DFT results

AlB2P2As [C2], (100) surface, 15.4 Å thick by r2SCAN+SOC → ionization potential 5.04 eV
Ti7GaN2 [Fm-3m], P dopant on a N site (P_N), substituted fraction x = 1/8 by MS0 (remark: doubtful: the average over energy may be far from the value at the Fermi level itself, and can even change the other way) → density of states within about 0.4 eV of the Fermi level 0.829 states/eV per atom
PbMn2Cl6 [P-31m] by SOGGA → theoretical band gap 1.92 eV
Mg3Rh3In [R-3m], Co dopant on a Rh site (Co_Rh), dopant: Co, 8.33% by HSE06 hybrid DFT → density of states within about 0.4 eV of the Fermi level 0.245 states/eV per atom
RuAg6Ir2 [Immm] by SevenNet-l3i5 (machine-learned potential) → bulk modulus 118 GPa
LaPt3Sn [P2], Al dopant on a Sn site (Al_Sn), substituted fraction x = 1/6 by HSE06 hybrid DFT (remark: doubtful: it includes the strain energy of another functional's geometry) → substitution energy -0.69 eV
In4Ga2Se5S [P3m1], neutral In vacancy (site 3 of 4), 36-atom cell, from the pure elements by DFT-LDA (remark: doubtful: it includes the strain energy of another functional's geometry) → formation energy 2.65 eV
Mg3ZrIr4 [P4/mmm], neutral Zr antisite on the Mg site (Zr_Mg) (site 1 of 3), simulation box of 32 atoms by r2SCAN meta-GGA → mean outward shift of the defect site's first shell of neighbours 0.023 Å, largest shift of a host atom 0.038 Å
V2Pt9Ag [P4/mmm], Ir substituting for Pt (site 1 of 4), 1 in 18 by DFT (PBEsol) → density of states within about 0.4 eV of the Fermi level 1.009 states/eV per atom, spin polarisation near the Fermi level 22.44 %, largest spin moment on one atom 0.515 μB
Au6Ag5Sn, slab cut parallel to the (010) plane, thickness ≈ 9 Å, indexed as {11-20} in the underlying hexagonal cell, Pd substituted for the outermost Ag by HSE06 hybrid DFT → theoretical band gap 0.00 eV
Sr2Ni2S5O [Amm2] by r2SCAN meta-GGA → mean distance from S to its 2 nearest neighbours 2.307 Å
Ru6Pt [C2/m], (100) surface, 4.4 Å thick by DFT (PBEsol) → surface energy 2.97 J/m²
Bi4Ta2O11 [P-1] by MACE-MPA-0+D3(BJ) (machine-learned potential) → formation energy -2.19 eV per atom
FeCoRu2Ga4 [I4mm] by r2SCAN meta-GGA (remark: doubtful) → density of states within about 0.4 eV of the Fermi level 0.541 states/eV per atom, spin polarisation near the Fermi level -14.53 %, largest spin moment on one atom 2.581 μB, energy of mixing from FeCo3Ga4 and FeRu3Ga4 in the P4/mmm structure 8.855 meV/atom
Zr3NbPd2 [P4/mmm], (101) surface, 12.7 Å thick by HSE06 hybrid DFT → density of states within about 0.2 eV of the Fermi level 0.782 states/eV per atom
Ba4LaSn3O12 [Im-3m] by HISS → density of states within about 0.4 eV of the Fermi level 0.599 states/eV per atom